I1 O2 Pb1 Sb1 (Cmcm); r2SCAN shifted to the HSE06 gap; refractive index at 589 nm (along a) 2.62; refractive index at 589 nm (along b) 2.52; refractive index at 589 nm (along c) 2.68
C30H48O2 (P-1); r2SCAN+rVV10 shifted to the HSE06 gap; refractive index at 589 nm (at 48° from c) 1.60; refractive index at 589 nm (at 44° from a) 1.79; refractive index at 589 nm (at 36° from b) 1.83
cesium manganese tin oxide (CsMnSn₃O₈) (P1); r2SCAN+U shifted to the HSE06 gap; refractive index at 589 nm (at 37° from b) 1.95; refractive index at 589 nm (at 36° from c) 1.99; refractive index at 589 nm (at 29° from a) 2.09
RbBr·H2O (Pmma); r2SCAN+rVV10 shifted to the HSE06 gap; refractive index at 589 nm (along a) 1.52; refractive index at 589 nm (along b) 1.56; refractive index at 589 nm (along c) 1.54
potassium bismuth palladium chloride (KBiPdCl₆) (P312); r2SCAN+rVV10 shifted to the HSE06 gap; refractive index at 589 nm (across c) 1.98; refractive index at 589 nm (along c) 1.92
Br1 Cl2 Cu1 Li2 (Cmc2₁); r2SCAN shifted to the HSE06 gap; refractive index at 589 nm (along a) 1.74; refractive index at 589 nm (along b) 1.75; refractive index at 589 nm (along c) 1.76
B2 Br8 K1 Li1 (R-3); r2SCAN+rVV10 shifted to the HSE06 gap; refractive index at 589 nm (across c) 1.87; refractive index at 589 nm (along c) 1.86
barium silver uranium selenide (Ba₂Ag₂USe₅) (C2/m); r2SCAN+rVV10 shifted to the HSE06 gap; refractive index at 589 nm (at 9° from a) 2.63; refractive index at 589 nm (at 49° from c) 2.72; refractive index at 589 nm (at 33° from b) 2.75
C12H24Ca2CoN6O24 (P-1); r2SCAN+U+rVV10 shifted to the HSE06 gap; refractive index at 589 nm (at 43° from b) 1.52; refractive index at 589 nm (at 33° from a) 1.75; refractive index at 589 nm (at 14° from c) 1.78
C11H5F4NO (P-1); r2SCAN+rVV10 shifted to the HSE06 gap; refractive index at 589 nm (at 44° from c) 1.48; refractive index at 589 nm (at 47° from a) 1.99; refractive index at 589 nm (at 46° from c) 2.27
C₇H₈N₂S (P2₁/c); r2SCAN+rVV10 shifted to the HSE06 gap; refractive index at 589 nm (along b) 1.79; refractive index at 589 nm (at 4° from a) 1.86; refractive index at 589 nm (nearly perpendicular to the ab plane) 2.00
C30H16N4 (P-1); r2SCAN+rVV10 shifted to the HSE06 gap; refractive index at 589 nm (at 48° from a) 4.50; refractive index at 589 nm (at 43° from a) 2.42; refractive index at 589 nm (at 33° from b) 2.15
Ac1 B2 O6 Tl1 (C2/c); r2SCAN shifted to the HSE06 gap; refractive index at 589 nm (at 13° from c) 1.88; refractive index at 589 nm (along b) 1.99; refractive index at 589 nm (at 30° from a) 2.02
Br1 H1 I1 La1 (R3m); r2SCAN+rVV10 shifted to the HSE06 gap; refractive index at 589 nm (across c) 2.22; refractive index at 589 nm (along c) 2.17
scandium indium molybdenum oxide (ScInMo₂O₈) (P-3m1); r2SCAN+U shifted to the HSE06 gap; refractive index at 589 nm (across c) 2.06; refractive index at 589 nm (along c) 2.07
pentasodium triphosphate (C2/c); r2SCAN shifted to the HSE06 gap; refractive index at 589 nm (at 45° from c) 1.51; refractive index at 589 nm (along b) 1.52; refractive index at 589 nm (at 42° from a) 1.52 [measured: Na5P3O10 (α): refractive index 1.504 (at 589 nm, greatest principal value)]
Ho1 P1 S3 Se1 (P-1); r2SCAN+rVV10 shifted to the HSE06 gap; refractive index at 589 nm (at 42° from b) 2.39; refractive index at 589 nm (at 41° from c) 2.46; refractive index at 589 nm (at 19° from a) 2.60
AgMgIrF6 (P-31c); r2SCAN shifted to the HSE06 gap; refractive index at 589 nm (across c) 1.63; refractive index at 589 nm (along c) 1.61
scheelite-type praseodymium orthoarsenate; r2SCAN shifted to the HSE06 gap; refractive index at 589 nm (across c) 1.90; refractive index at 589 nm (along c) 1.88
H2 O3 Se1 (P2₁2₁2₁); r2SCAN+rVV10 shifted to the HSE06 gap; refractive index at 589 nm (along a) 1.83; refractive index at 589 nm (along b) 1.79; refractive index at 589 nm (along c) 1.69
C₁₅H₁₄N₂O₂ (P-1); r2SCAN+rVV10 shifted to the HSE06 gap; refractive index at 589 nm (at 18° from b) 1.63; refractive index at 589 nm (at 40° from c) 1.82; refractive index at 589 nm (at 25° from a) 1.93
barium neptunium molybdenum oxide (Ba₂NpMoO₆) (C2/m); r2SCAN+U shifted to the HSE06 gap; refractive index at 589 nm (at 4° from c) 2.56; refractive index at 589 nm (along b) 2.57; refractive index at 589 nm (nearly perpendicular to the bc plane) 2.97
thallium silver telluride (Tl₃AgTe₂) (P2₁/c); r2SCAN+rVV10 shifted to the HSE06 gap; refractive index at 589 nm (along b) 4.35; refractive index at 589 nm (at 16° from c) 4.75; refractive index at 589 nm (at 42° from a) 5.28
Ba3CaSe4 (P4/mmm); r2SCAN+rVV10 shifted to the HSE06 gap; refractive index at 589 nm (across c) 2.34; refractive index at 589 nm (along c) 2.35
C₁₈H₁₆FNO (P2₁); r2SCAN+rVV10 shifted to the HSE06 gap; refractive index at 589 nm (along b) 1.73; refractive index at 589 nm (nearly perpendicular to the bc plane) 1.77; refractive index at 589 nm (at 4° from c) 2.02
Sb2 Se6 Sm1 Tl3 (C2/m); r2SCAN+rVV10 shifted to the HSE06 gap; refractive index at 589 nm (at 44° from a) 4.95; refractive index at 589 nm (along b) 5.04; refractive index at 589 nm (at 26° from c) 5.08
B1 H1 K2 O3 (Pnma); r2SCAN shifted to the HSE06 gap; refractive index at 589 nm (along a) 1.55; refractive index at 589 nm (along b) 1.50; refractive index at 589 nm (along c) 1.55
Ge1 Lu2 O5 (Pnma); r2SCAN shifted to the HSE06 gap; refractive index at 589 nm (along a) 1.92; refractive index at 589 nm (along b) 1.93; refractive index at 589 nm (along c) 1.93
Rb3Sc2Cl9 (R-3c); r2SCAN+rVV10 shifted to the HSE06 gap; refractive index at 589 nm (across c) 1.78; refractive index at 589 nm (along c) 1.75
At4 Te1 Tl2 (I4/mmm); r2SCAN+rVV10 shifted to the HSE06 gap; refractive index at 589 nm (across c) 3.96; refractive index at 589 nm (along c) 2.49
C₂₀H₂₂Br₂N₂O₂ (P-1); r2SCAN+rVV10 shifted to the HSE06 gap; refractive index at 589 nm (at 23° from a) 1.61; refractive index at 589 nm (at 48° from b) 1.96; refractive index at 589 nm (at 42° from c) 2.18
strontium neptunium sulfide (Sr₂NpS₄) (Pbam); r2SCAN+rVV10 shifted to the HSE06 gap; refractive index at 589 nm (along a) 2.27; refractive index at 589 nm (along b) 2.36; refractive index at 589 nm (along c) 2.39